Crystal  Symmetry  System  Functional  Result
tetragonal rubidium tellurate  I4/mmm, tetragonal  -  DFT (LDA)  electron effective mass 0.63 m_0
tetragonal VPt  P4/mmm, tetragonal  +2% uniaxial strain along [001]  DFT-HSE06  lowest optical phonon frequency at Γ (imaginary shown as negative) 165.8 cm⁻¹
orthorhombic Ba4Mg2AgAuSn4  Imm2, orthorhombic  -  HSE12s  calculated band gap 0.00 eV
cubic ScTi3N4  Pm-3m, cubic  on the lattice of ScHf3N4  DFT-HSE06  electronic density of states near the Fermi level (within about 0.2 eV) 0.358 states/eV per atom
cubic MgZrRhIn  F-43m, cubic  -  PET-OMat-S (machine-learned potential)  volume 18.9 A^3/atom
monoclinic ordered ScSe0.5Te0.5  C2/m, monoclinic  -  SevenNet-l3i5 (machine-learned potential)  volume 23.0 A^3/atom
monoclinic Rb4HClBr2  P2/m, monoclinic  -2% uniaxial strain along [001]  CHGNet 0.3.0+D3(BJ) (machine-learned potential)  lowest optical phonon frequency at Γ (imaginary shown as negative) 29.05 cm⁻¹
MgHg3S4  P3m1  +4.5% shear strain between [1-100] and [0001]  OFR2  calculated band gap 0.17 eV